Computed values

hexagonal magnesium boron nitride
functional: DD-r²SCANH
theoretical band gap: 3.53 eV

MgNa6F8 (Fm-3m, No. 225)
functional: DFT (r2SCAN)
D_calc: 2.73 g/cm^3
energy relative to competing phases: 9 meV atom⁻¹
cohesive energy (E_coh): 4.14 eV per atom

ordered Cs0.5Rb0.5Cl (R-3m, No. 166)
functional: DFT (r2SCAN)
E_form: -2.23 eV per atom

Fe3Na7O10 (C2, No. 5)
functional: r²SCAN+U
volume: 11.0 Å³ per atom

ZrSrTeSe2 (Pnma, No. 62)
functional: r²SCAN+D3
D_calc: 5.55 g/cm^3
energy relative to competing phases: 39 meV atom⁻¹

NaTi6Cl16 (P-3m1)
functional: r²SCAN+rVV10
remark: the magnetic order is undecided
max. atomic moment: 1.05 μ_B
volume magnetization μ_0M: 0.07 T
absolute spin polarisation at the Fermi level: 100 %
lowest energy among non-FM spin configurations, referenced to FM: -32 meV per magnetic atom

LiFe2Cr3O8 (R3m)
functional: r²SCAN+U
E_form: -2.15 eV per atom

Mn2NiF6 (C2/c, No. 15)
functional: r²SCAN+U
E_form: -2.68 eV per atom

SnSi7 (I-42m)
functional: DFT (PBE)
shear elastic modulus: 54 GPa
elastic modulus: 133 GPa

TlMn2AsTe (I4mm, No. 107), double counting: following, kelvin: 600
functional: PBEsol+DMFT at 600 K
percentage of magnetic-ion-derived states at the poorer edge of the DMFT gap E_g, reported as 0 if E_g is zero or set by a wide band: 26 %

TiCdTeO6 (P312, No. 149)
functional: hybrid DFT (HSE06)
theoretical direct gap E_g^dir: 4.18 eV

Rh6Li5B4 (P4/mmm, No. 123)
functional: DFT (r2SCAN)
D_calc: 6.76 g/cm^3
energy relative to competing phases: -17 meV atom⁻¹
cohesive energy (E_coh): 4.86 eV per atom
electronic density of states at the Fermi level N(E_F): 0.16 per eV per atom

FeCuLa2O6 (R-3, No. 148)
functional: hybrid DFT (HSE06)
theoretical band gap: 1.51 eV

Pt2IrCe (P4/mmm, No. 123)
functional: DFT (r2SCAN)
D_calc: 17.25 g/cm^3
energy relative to competing phases: 63 meV atom⁻¹
cohesive energy (E_coh): 6.44 eV per atom
electronic density of states at the Fermi level N(E_F): 0.80 per eV per atom

ScYTm2O6 (P-1, No. 2)
functional: DFT (PBE)
D_calc: 6.77 g/cm^3
energy relative to competing phases: 1 meV atom⁻¹

TlMn2CrO6 (Cmcm)
functional: r²SCAN+rVV10
bulk elastic modulus: 73 GPa